Simulation summary

chalcopyrite-type NaPN₂, (001) in-plane biaxial strain of +3% / HSE06@PBE / calculated smallest direct gap 6.175 eV
zinc-blende GaP (space group F-43m), -2.25% biaxial strain in the (001) plane, other dimensions held / GW (G0W0 from PBE) / calculated smallest direct gap 3.153 eV [measured: unstrained GaP (F-43m): smallest direct gap 2.9 eV (0 K)]
HP3-silicon disulfide, (001) in-plane biaxial strain of -3% / PBE / calculated smallest direct gap 3.178 eV
wurtzite zinc sulfide (space group P6₃mc) / GW (G0W0 from PBE) / calculated smallest direct gap 3.439 eV [measured: band gap 3.91 eV (2H, 2 K, gap at Gamma)]
zincblende zinc selenide / PBE0@PBE / calculated smallest direct gap 3.072 eV [measured: band gap 2.7 eV (bulk)]
aluminum antimonide (space group F-43m), under 2 GPa / GW (G0W0 from PBE) / calculated smallest direct gap 2.641 eV [measured: AlSb (F-43m) at ambient pressure: smallest direct gap 2.15 eV]
CdMg2N2 (space group P-3m1) / LDA / calculated smallest direct gap 0.878 eV
GaBP₂ (space group P3m1), (0001) in-plane biaxial strain of +1% / MS2 / calculated smallest direct gap 1.404 eV
2H-SiGe, (0001) in-plane biaxial strain of -0.8% / GW (G0W0 from PBE) / calculated smallest direct gap 1.240 eV
RbO3Br (space group R3m) / BLYP (remark: doubtful: it relaxed to a cell whose proportions differ from the given one's by over 8%) / calculated smallest direct gap 3.513 eV
CsI (space group Fm-3m) / PBEsol / calculated smallest direct gap 3.893 eV [measured: CsI (Pm-3m): band gap 6.1 eV (300 K, Tl-activated scintillator)]
BAlN₂ (space group R3m) / LDA / calculated smallest direct gap 3.893 eV
ScInN2 (space group P3m1), -1% biaxial strain in the (0001) plane / LDA / calculated smallest direct gap 1.675 eV
rocksalt lead telluride (space group Fm-3m) / PBE0 / calculated smallest direct gap 1.410 eV [measured: smallest direct gap 0.32 eV (rocksalt, 300 K, direct)]
O3-ScNaO₂ (space group R-3m) / PBEsol / calculated smallest direct gap 4.675 eV
layered lithium cobalt oxide (space group R-3m) / GW (G0W0 from PBEsol) / calculated smallest direct gap 1.891 eV